Simulation summary

SrCa2Mg6N6 (space group P-31m) was studied in HSE (remark: doubtful: it includes the strain energy of another functional's geometry), where its excess enthalpy over a mechanical mixture of P3̄m1 SrMg₂N₂ and P3̄m1 CaMg₂N₂ equals 8.604 meV atom⁻¹.